PBEsol gives potassium barium mercury arsenide (KBaHgAs) (F$\bar{4}$3m) a compression modulus of 30 GPa. PET-MAD-S 1.6 (machine-learned potential) gives Sr$_{2}$Ag$_{2}$SeTeF$_{2}$ (P4mm) a compression modulus of 55 GPa.